Calculated properties

Q: What does PBEsol+D3(BJ) give for the (101) surface of Ga2Sn2Bi (space group I4/mmm) (11.2 Å film)?
A: The WF is 4.24 eV.

Q: What does hybrid DFT (HSE06) give for ordered Mg₀.₅Hg₀.₅Se (space group I4̄2d, #122)?
A: The length of lattice vector a is 6.044 Å, the lattice parameter c is 12.19 Å, the mass per unit volume is 5.709 g cm⁻³, the average distance from each atom to its closest neighbor is 2.602 Å and the smallest interatomic separation is 2.578 Å.

Task: estimate the DFT (r2SCAN) result for the (110) surface of UTi2O6 (space group C2/m) (3.4 Å film).
Answer: E_surf 0.83 J/m²

Task: estimate the DFT (PBEsol) result for Ir₃S₂Te₄ (space group C2/m, #12).
Answer: enthalpy of formation -0.33 eV atom⁻¹